{"compound": "BiSbSeTe2", "space_group": "P2_1/m, no. 11", "system": "ultrathin sheet, 1 layer", "method": "r2SCAN+D3(BJ)", "formation energy from the elements [eV atom⁻¹]": -0.21}
{"compound": "Al8In2P5As5", "space_group": "Cm, no. 8", "method": "revPBE", "remark": "doubtful: it includes the strain energy of another functional's geometry", "formation energy from the elements [eV atom⁻¹]": -0.48}
{"compound": "Ag4Sc3Mg", "space_group": "Im-3m, no. 229", "method": "DFT (PBEsol)", "remark": "doubtful: it includes the strain energy of another functional's geometry", "formation energy from the elements [eV atom⁻¹]": -0.26}
{"compound": "Na2MgSiO4", "space_group": "Pc", "method": "r2SCAN meta-GGA", "formation energy from the elements [eV atom⁻¹]": -2.72}